DFT results

Cl/Ge(110), reaction H2(g) + Cl* → H* + HCl(g) (exchange with a surface group; the two bonds swap partners) at a surface Ge atom, 1.36 nm² surface cell / HSE06-D3(BJ)//r2SCAN+rVV10 (remark: not checked against measurements; a higher saddle may lie on the way; includes the strain of a crowded layer) / activation barrier (from the adsorbed state) 1.80 eV / transition-state energy (relative to the separated reactants) 1.79 eV / reverse barrier (from the adsorbed products) 1.84 eV
methylated amorphous SiO2 (a model of SiOCH), with 2.8 Si-CH3 and 1.4 OH per nm², reaction O-H* + SiMe3(NHSiMe3) → O-SiMe3* + SiMe3(NH2) (SiMe3(NHSiMe3) = hexamethyldisilazane), 1.45 nm² cell / r2SCAN+rVV10 (remark: this method missed its lab check on barriers; one patch of a glass that a learned potential made; the slab may have a lower form) / activation barrier (from the adsorbed state) 0.82 eV / transition-state energy (relative to the separated reactants) -0.16 eV
H-covered Si(111) with one adatom bound to each topmost Si, etch step (*Si)Si(OH)3 + H2O(g) → *SiH + Si(OH)4(g) (H2O breaking the last Si-Si back bond; once the site has reacted with 2 H2O), 1.15 nm² surface cell / rev-vdW-DF2//r2SCAN+rVV10 (remark: r2SCAN+rVV10 missed its lab check on barriers) / activation barrier (from the adsorbed state) 1.37 eV / transition-state energy (relative to the separated reactants) 0.88 eV
amorphous HfO2 with 6.7 OH per 100 Å² of surface, reaction [C2H3O2]* + Hf(OtBu)4 → OtBu* + [C2H3O2]Hf(OtBu)3* (Hf(OtBu)4 = tetrakis(tert-butoxo)hafnium) at a full inhibitor layer of acetic acid (bound by AcOH + OH* → C2H3O2* + H2O; 6.7 per nm²), less one molecule per cell,, 1.19 nm² supercell / rev-vdW-DF2//r2SCAN+rVV10 (remark: not checked against measurements; crowded by its periodic images; from a constrained structure, not a true saddle; one patch of a glass that a learned potential made; other bonds change too) / activation barrier (from the adsorbed state) 2.04 eV
NH2/NH-terminated a-Si3N4 (4.3 NH2 nm⁻², 4.3 NH nm⁻²), etch step (*N)SiF3 + HCl(g) → *NH + SiClF3(g) (HCl breaking the last Si-N back bond; once the site has reacted with 2 HF), Si site with initial Si-F bond lengths of 1.58, 1.58 and 1.58 Å and Si-N of 1.67 Å, cleavage of the 1.67 Å bond, 1.16 nm² surface cell / RPBE//r2SCAN+rVV10 (remark: r2SCAN+rVV10 missed its lab check on barriers; its edge-sharing tetrahedra may be unusually reactive; one patch of a glass that a learned potential made; one site of one small amorphous model; the surface is metastable, as it has a lower form) / activation barrier (from the adsorbed state) 0.74 eV / transition-state energy (relative to the separated reactants) 0.78 eV / reverse barrier (from the adsorbed products) 0.61 eV / overall barrier (largest rise from any state to a later one, desorption included) 0.87 eV
AlN(0001), with NH2 on three in four of the top Al atoms and NH3 on the rest, reaction N-H* + HfCp(NMe2)3 → N-Hf(C5H5)(NMe2)2* + HNMe2 (HfCp(NMe2)3 = (cyclopentadienyl)tris(dimethylamido)hafnium), 1.00 nm² cell / HSE06-D3(BJ)//r2SCAN+rVV10 (remark: r2SCAN+rVV10 missed its lab check on barriers; the polar slab has an unscreened field; the product isn't quite the equation's) / activation barrier (from the adsorbed state) 2.28 eV / transition-state energy (relative to the separated reactants) 1.45 eV
uncovered Ir(111) surface, etch step HBr(g) → Br (on 3 Ir) + H (on 1 Ir) (HBr breaking its H-Br bond), 1.02 nm² surface cell / r2SCAN+rVV10 (remark: not checked against measurements; no saddle was found) / activation barrier (from the start of the path) 0.00 eV
CuCl2(001), ligand transfer Cl* + HCOOH → HCOO* + HCl, which hands HCOO to a top Cu atom (originally bonded to 4 Cl), 1.67 nm² surface cell / rev-vdW-DF2//r2SCAN+rVV10 (remark: r2SCAN+rVV10 missed its lab check on barriers; a lower magnetic state may exist; its electronic state is in doubt; the saddle may be that of another motion) / activation barrier (from the adsorbed state) 1.81 eV / transition-state energy (relative to the separated reactants) 1.61 eV / reverse barrier (from the adsorbed products) 1.05 eV / overall barrier (largest rise from any state to a later one, desorption included) 1.81 eV
clean GaAs(001)-c(4×4)β, reaction 2 As (top layer) → As2(g) + a dimer vacancy (desorption of a group V dimer) at the two atoms of one dimer (bare As and bare As), the dimer is the middle one of its block, 1.28 nm² cell / r2SCAN+rVV10 (remark: not checked against measurements; for the first to leave a perfect terrace; no saddle was found) / activation barrier 4.65 eV
fluorinated anatase TiO2(101), with 5.2 terminal F and 5.2 bridging F per nm², etch step *TiF2 + *O + HF(g) + H2O(g) → *TiF2-F + *O-H + H2O(g) (HF splitting its H-F bond over TiF2 and O, with H2O as the proton's relay), 1.16 nm² surface cell / RPBE//r2SCAN+rVV10 (remark: not checked against measurements; a higher saddle may lie on the way; the saddle covers only a later part of the step) / activation barrier (from the adsorbed state) 1.17 eV / transition-state energy (relative to the separated reactants) 1.19 eV / overall barrier (largest rise from any state to a later one, desorption included) 1.29 eV
bare TiN(100), reaction SiMe3Cl → SiMe3* + Cl* (dissociative adsorption), 1.16 nm² cell / RPBE//r2SCAN+rVV10 (remark: r2SCAN+rVV10 missed its lab check on barriers; its electronic state is in doubt) / activation barrier (from the adsorbed state) 1.03 eV / transition-state energy (relative to the separated reactants) 1.40 eV / reverse barrier 0.95 eV / overall barrier (largest rise from any state to a later one) 1.40 eV
W native oxide, modeled as a-WO3 with 4.1 OH/nm², reaction BuPO3H2 → O2P(OH)Bu* + H* (by O-H scission; BuPO3H2 = butylphosphonic acid), 1.46 nm² supercell / HSE06-D3(BJ)//r2SCAN+rVV10 (remark: r2SCAN+rVV10 missed its lab check on barriers; a lower path may exist; one patch of a glass that a learned potential made) / activation barrier (from the adsorbed state) 0.40 eV / transition-state energy (relative to the separated reactants) -1.22 eV
six-coordinate site of α-AlF3(01-12), ligand transfer F* + GeCl4 → Cl* + GeFCl3, which hands Cl to a top Al atom (originally bonded to 6 F), 1.92 nm² surface cell / HSE06-D3(BJ)//r2SCAN+rVV10 (remark: r2SCAN+rVV10 missed its lab check on barriers; a lower path may exist; the barrier may be largely the molecule's release from another site; the saddle may be that of another motion) / activation barrier (from the adsorbed state) 0.98 eV / transition-state energy (relative to the separated reactants) 0.32 eV / reverse barrier (from the adsorbed products) 1.17 eV / overall barrier (largest rise from any state to a later one, desorption included) 1.28 eV
amorphous Al2O3 with 7.2 OH per 100 Å² of surface, reaction C6H6O3P* + H* → PhPO3H2 at a full inhibitor layer of phenylphosphonic acid (bound by PhPO3H2 + OH* → PC6H6O3* + H2O; 3.6 per nm²), 1.11 nm² supercell / rev-vdW-DF2//r2SCAN+rVV10 (remark: r2SCAN+rVV10 missed its lab check on layers' densities and losses; one patch of a glass that a learned potential made; the saddle may be that of another motion; the slab has a lower form) / activation barrier 1.64 eV
Cl/Si(001)-(2×1) with one subsurface C atom under the active site, reaction H(g) + Cl* → HCl(g) (abstraction by a radical) at a surface Si atom, 2.36 nm² surface cell / RPBE//r2SCAN+rVV10 (remark: r2SCAN+rVV10 missed its lab check on barriers) / activation barrier (from the adsorbed state) 0.22 eV / transition-state energy (relative to the separated reactants) 0.29 eV / reverse barrier (from the adsorbed products) 1.03 eV / overall barrier (largest rise from any state to a later one, desorption included) 0.29 eV
amorphous SiBCN network in which 8% of the atoms are hydrogen (simulation cell Si28B24N54C8H10), reaction Si-C + HBr → Si-Br + H-C of one molecule with one Si-C bond, for the bond with the lowest-energy transition state found / r2SCAN+rVV10 (remark: barely checked against measurements; the glass is a bond-switching model; this glass's gap and easiest reactions may be those of defects; probably about 0.2 eV too low, to judge by coupled cluster on molecules; the molecule may have easier ways to react) / activation barrier (from the molecule's lowest state beside the bond) 1.60 eV
fluorinated wurtzite ZnO(10-10) with 11.9 F/nm², ligand transfer F* + Zn(CH3)2 → CH3* + ZnF(CH3), which hands CH3 to a top Zn atom (originally bonded to 4 F and 1 O), 1.34 nm² surface cell / RPBE//r2SCAN+rVV10 (remark: r2SCAN+rVV10 missed its lab check on barriers; other bonds change too; the surface is metastable, as it has a lower form) / activation barrier (from an intermediate) 0.44 eV / transition-state energy (relative to the separated reactants) 0.88 eV / reverse barrier (from an intermediate) 0.51 eV / overall barrier (largest rise from any state to a later one, desorption included) 0.88 eV
fluorinated m-ZrO2(-111), F areal density 18.0 × 10¹⁴ cm⁻², ligand transfer F* + SiCl2(CH3)2 → Cl* + SiFCl(CH3)2, which hands Cl to a top Zr atom (originally bonded to 5 F and 3 O), 1.33 nm² surface cell / rev-vdW-DF2//r2SCAN+rVV10 (remark: r2SCAN+rVV10 missed its lab check on barriers; the starting site has a lower form; the surface is metastable, as it has a lower form) / activation barrier (from the adsorbed state) 1.08 eV / transition-state energy (relative to the separated reactants) 0.62 eV / reverse barrier (from the adsorbed products) 0.90 eV
clean Si(001)-2×1, reaction SiH3Cl(g) → SiH2Cl* + H* (dissociative adsorption; SiH2Cl goes to the Ge atom and H to the Si atom) at neighbouring atoms of two dimers in one row (bare Si and bare Ge), 2.36 nm² cell / HSE06-D3(BJ)//r2SCAN+rVV10 (remark: r2SCAN+rVV10 missed its lab check on barriers; a state with two lone dangling bonds may have a lower, spin-polarized form) / activation barrier (from the adsorbed state) 0.56 eV / transition-state energy (relative to the separated reactants) -0.05 eV / reverse barrier 1.82 eV / overall barrier (largest rise from any state to a later one) 0.56 eV
Pt (111), bare, reaction MoCp2H2 → C10H11Mo* + H* (by C-H scission; MoCp2H2 = bis(cyclopentadienyl)dihydridomolybdenum), 1.07 nm² supercell / optB88-vdW//r2SCAN+rVV10 (remark: r2SCAN+rVV10 missed its lab check on barriers; its electronic state is in doubt; the adsorbed molecule has a nearly broken bond) / activation barrier (from the adsorbed state) 0.66 eV
hydroxylated β-Ga2O3(010), with 5.8 terminal OH and 5.8 bridging OH per nm², reaction O-H* + Si2Cl6 → O-Si(SiCl3)Cl2* + HCl (first ligand exchange; SiCl3 = trichlorosilyl), 1.37 nm² cell / r2SCAN+rVV10 (remark: this method missed its lab check on barriers; a lower path may exist) / activation barrier (from the adsorbed state) 0.10 eV / transition-state energy (relative to the separated reactants) -0.78 eV / reverse barrier (from the adsorbed products) 0.41 eV / overall barrier (largest rise from any state to a later one, desorption included) 0.34 eV
bare IrO2(110), etch step CH3F(g) → CH3 (on 1 O) + F (on 1 Ir) (CH3F breaking its C-F bond), 1.20 nm² cell / RPBE//r2SCAN+rVV10 (remark: not checked against measurements; a lower path may exist; a structure isn't fully relaxed) / activation barrier (from the adsorbed state) 1.27 eV / transition-state energy (relative to the separated reactants) 1.03 eV / reverse barrier 2.51 eV
SiN:H (amorphous, H content 20 at.%, model Si44N62H26), reaction Si-H + H2O → Si-OH + H2 of one molecule with one Si-H bond, for the bond with the lowest-energy transition state found / PBE0-D3(BJ) on r2SCAN+rVV10 geometries (remark: barely checked against measurements; the glass is a bond-switching model; probably about 0.2 eV too low, to judge by coupled cluster on molecules) / activation barrier (from the molecule's lowest state beside the bond) 0.57 eV